Computed values

crystal; symmetry; system; method; length of lattice vector a [Å]; unit cell dimension c [Å]; mean distance between the dopant and its 6 nearest neighbours [Å]; ΔV/V (per-atom volumes) [%]
hexagonal La5Pb3C (lanthanum lead carbide); P6_3/mcm; nitrogen dopant on a carbon site (N_C), 1/4 substitution; r²SCAN; 9.555; 7.045; 2.668; -0.752